Computed values

Q: What does r2SCAN give for tetragonal PbVO3 (no spin) (remark: doubtful: it includes the strain energy of another functional's geometry)?
A: The relative energy vs. FM start is 227.0 meV per V atom.

Q: What does TPSS give for VO2 [I4/mmm] (no spin) (remark: doubtful: it includes the strain energy of another functional's geometry)?
A: The relative energy vs. FM start is 100.7 meV per V atom.

Task: estimate the AM05+U result for VSeO4 [P2_1/c] (spins alternating (010) planes) (remark: doubtful: it includes the strain energy of another functional's geometry).
Answer: relative energy vs. FM start 1.18 meV per V atom

Task: estimate the PBE result for BiVS4 [P-6m2] (no spin) (remark: doubtful: it includes the strain energy of another functional's geometry).
Answer: relative energy vs. FM start 88.76 meV per V atom

Task: estimate the PBEsol result for V2TaNbO8 [Imm2] (no spin) (remark: doubtful).
Answer: relative energy vs. FM start 252.5 meV per V atom

Q: What does PBEsol+U give for Mg2VO4 [Fd-3m] (spins alternating (001) planes) (remark: doubtful: it includes the strain energy of another functional's geometry)?
A: The relative energy vs. FM start is 54.00 meV per V atom.

Q: What does r2SCAN give for VTaO4 [I-4m2] (spins alternating (001) planes) (remark: doubtful: it includes the strain energy of another functional's geometry)?
A: The relative energy vs. FM start is -0.61 meV per V atom.

Task: estimate the optB86b-vdW result for calcite-type VBO3 (spins alternating (0001) planes) (remark: doubtful: it includes the strain energy of another functional's geometry).
Answer: relative energy vs. FM start 116.9 meV per V atom

Task: estimate the rev-vdW-DF2 result for W2V2Se3Te5 [P3m1] (no spin).
Answer: relative energy vs. FM start 49.05 meV per V atom

Task: estimate the PBEsol result for VNbO4 [P2_1/c] (spins alternating (001) planes) (remark: doubtful: it includes the strain energy of another functional's geometry).
Answer: relative energy vs. FM start 132.1 meV per V atom

Q: What does LDA give for BaVSe3 [P63/mmc] (no spin) (remark: doubtful: it includes the strain energy of another functional's geometry)?
A: The relative energy vs. FM start is 9.64 meV per V atom.

Q: What does r2SCAN+rVV10 give for BaVO2S [Pmm2] (spins alternating (010) planes) (remark: doubtful: it includes the strain energy of another functional's geometry)?
A: The relative energy vs. FM start is 32.51 meV per V atom.

Q: What does optB86b-vdW give for V2STe2 [P-6m2] (spins alternating (11-20) planes) (remark: doubtful: it includes the strain energy of another functional's geometry)?
A: The relative energy vs. FM start is 19.48 meV per V atom.

Q: What does PBE give for cubic perovskite SrVO3 (no spin) (remark: doubtful)?
A: The relative energy vs. FM start is 14.00 meV per V atom.

Q: What does LDA give for HfWV2O8 [Cmmm] (no spin) (remark: doubtful: it includes the strain energy of another functional's geometry)?
A: The relative energy vs. FM start is 132.0 meV per V atom.

Task: estimate the PBE result for karelianite (V2O3) (no spin).
Answer: relative energy vs. FM start 127.4 meV per V atom